First-principles data

Task: estimate the HSEsol result for Ir2PtNiAl2 (P4mm).
Answer: cell volume per atom 12.9 A^3/atom